Simulation summary

Compound; Symmetry; System; Functional; Remark; Result
Ni2AgSi; P4/mmm, No. 123; -; PBEsol; -; "electronic density of states near the Fermi level (within about 0.2 eV) 0.402 states/eV per atom; average v_F 5.450 10⁵ m/s; VRH shear modulus G 65.58 GPa; polycrystalline Young's modulus (Hill) 175.0 GPa; elastic modulus C11 259.5 GPa; elastic modulus C12 145.8 GPa"
La2GaTe; R-3m, No. 166; -; r2SCAN+SOC; -; "electronic density of states near the Fermi level (within about 0.2 eV) 0.612 states/eV per atom; average v_F 3.646 10⁵ m/s"
CaMnSb2; P4/nmm, No. 129; -; PBEsol+SOC; not the ground state; "electronic density of states near the Fermi level (within about 0.2 eV) 0.646 states/eV per atom; largest atomic spin magnetic moment 3.089 μB; magnitude of the largest atomic orbital magnetic moment 0.034 μB"
Y3RhIn2Al3; P-62m, No. 189; (10-10) facet, 18.5 Å thin film; HSE06; doubtful; electronic density of states near the Fermi level (within about 0.2 eV) 0.487 states/eV per atom
Ti5Pd; Cmmm, No. 65; (100) facet, 4.4 Å thin film; SG4; -; electronic density of states near the Fermi level (within about 0.2 eV) 2.044 states/eV per atom
Hf5NbRu4; P4/mmm, No. 123; (110) facet, 9.1 Å thin film; optB88-vdW; -; electronic density of states near the Fermi level (within about 0.2 eV) 0.671 states/eV per atom
PtZn3; I4/mmm; (100) surface, 9.3 Å film; v2-sregTM; -; electronic density of states near the Fermi level (within about 0.2 eV) 0.278 states/eV per atom
NbCo2B2; Cmc2_1, No. 36; (010) facet, 4.7 Å thin film; r²SCAN; -; electronic density of states near the Fermi level (within about 0.2 eV) 0.744 states/eV per atom